CaB2O2(OH)4 (C2/c), electrons by r2SCAN with spin–orbit coupling → maximum power factor divided by relaxation time at 300 K 3.1 ×10¹⁰ W/(m K² s), maximum power factor divided by relaxation time at 600 K 8.5 ×10¹⁰ W/(m K² s), maximum power factor divided by relaxation time at 900 K 15 ×10¹⁰ W/(m K² s)
rhombohedral Sr2BiIn3O8 (No. 160), at a temperature of 300 K by r2SCAN → median mean free path of heat-carrying phonons 57 nm, median heat-carrier speed 2.2 km s⁻¹, κ-weighted median phonon relaxation time 22 ps
monoclinic Na2MgSiO4 (No. 7), at a temperature of 300 K by r2SCAN → lattice thermal conductivity κ_L 6.0 W m⁻¹ K⁻¹, lattice thermal conductivity κ_pure of isotopically pure material 6.0 W m⁻¹ K⁻¹, lattice contribution to the thermal conductivity with 100 nm grains 4.0 W m⁻¹ K⁻¹, lattice thermal diffusivity 2.5 mm²/s, constant-volume heat capacity 2.38 MJ/(m³ K), heat-capacity-weighted mean anharmonic linewidth relative to frequency (%) 2.2
monoclinic GeS (germanium monosulfide) (No. 11), conduction electrons by r2SCAN with spin–orbit coupling (remark: The undoped crystal's own electrons and holes change the coefficient by 10 μV/K or more up to 10¹⁹ per cm³ at 600 K and up to 10¹⁹ at 900 K, and the second set's often at heavier doping and lower temperature too. Those values hang on the gap, and on giving electrons and holes the same relaxation time. r2SCAN usually makes a gap too narrow. HSE06 gives these bands a gap of 0.47 eV) → S at carrier concentration 1e+18 cm⁻³ and T = 300 K -326 μV/K, S at carrier concentration 1e+19 cm⁻³ and T = 300 K -149 μV/K, S at carrier concentration 1e+20 cm⁻³ and T = 300 K -43 μV/K
orthorhombic Li2B2S5 (No. 63) by r2SCAN → hole Fröhlich parameter α_h 2.74, polaronic binding energy of a hole 129 meV, h⁺ polaron eff. mass 4.9 m₀, averaged LO-phonon energy E_LO 45 meV
cubic Ba2LaAsO6 (No. 225) by r2SCAN → mean atomic volume 14.9 Å³ per atom
trigonal BiSnSbO6 (No. 163), at a temperature of 600 K by r2SCAN → lattice thermal conductivity κ_L 3.1 W m⁻¹ K⁻¹, lattice thermal conductivity κ_pure of isotopically pure material 3.1 W m⁻¹ K⁻¹, lattice contribution to the thermal conductivity with 100 nm grains 2.7 W m⁻¹ K⁻¹, lattice thermal diffusivity 1.1 mm²/s, constant-volume heat capacity 2.81 MJ/(m³ K), heat-capacity-weighted mean anharmonic linewidth relative to frequency (%) 3.0
orthorhombic Sr2ZnAsP (No. 36) by r2SCAN+rVV10 → specific isochoric heat capacity c_v at T = 298 K 0.343 kJ/(kg K)
GeRuSe (Pmn21) by HSE06 with spin–orbit coupling → intrinsic electron or hole concentration at 600 K 2.9e+15 cm⁻³, intrinsic electron or hole concentration at 900 K 2.6e+17 cm⁻³
BaGa2Se4 (I422), at 600 K by r2SCAN+rVV10 → lattice thermal conductivity κ_L in the a direction 0.76 W m⁻¹ K⁻¹, κ_L along b 0.76 W m⁻¹ K⁻¹, lattice thermal conductivity along [001] 2.5 W m⁻¹ K⁻¹
monoclinic Ba5B4O10F2 (No. 15), positive charge carriers (holes) by HSE06 with spin–orbit coupling (remark: The holes are so heavy that they may hop rather than move in bands, which the calculation assumes) → maximum power factor divided by relaxation time at 300 K 4.4 ×10¹⁰ W/(m K² s), maximum power factor divided by relaxation time at 600 K 5.2 ×10¹⁰ W/(m K² s), maximum power factor divided by relaxation time at 900 K 5.2 ×10¹⁰ W/(m K² s)
orthorhombic SrCuO2, at a temperature of 300 K by r2SCAN → median group velocity of heat-carrying phonons along the direction of lowest thermal conductivity 2.0 km s⁻¹, median lifetime of phonons carrying heat along the worst-conducting direction 8.7 ps
tetragonal BaLa2Sc2O7 (No. 136), at a temperature of 300 K by r2SCAN → phonon frequency at 50% of cumulative κ_lat (grain size 100 nm) 60 1/cm, phonon frequency at 90% of cumulative κ_lat (grain size 100 nm) 325 1/cm
rhombohedral K4HgAs2 (No. 166), at a temperature of 300 K by r2SCAN+rVV10 → intragrain lattice thermal conductivity along a for a grain size of 100 nm 0.88 W m⁻¹ K⁻¹, intragranular κ_lat along the b axis (grain size 100 nm) 0.88 W m⁻¹ K⁻¹, c-axis lattice thermal conductivity of a single 100 nm grain 0.84 W m⁻¹ K⁻¹
NaNd2RuO6 (P21/c) by r2SCAN → Ru a-axis RMS displacement at 298 K 0.061 Å, rms displacement u_rms of Ru along [010] at T = 298 K 0.059 Å, u_rms,∥c(Ru, 298 K) 0.060 Å, O a-axis RMS displacement at 298 K 0.086 Å, rms displacement u_rms of O along [010] at T = 298 K 0.082 Å, u_rms,∥c(O, 298 K) 0.088 Å
orthorhombic Er2S3 (erbium(III) sulfide) (No. 62), at a temperature of 300 K by r2SCAN → median mean free path of heat-carrying phonons 25 nm, median heat-carrier speed 2.2 km s⁻¹, κ-weighted median phonon relaxation time 11 ps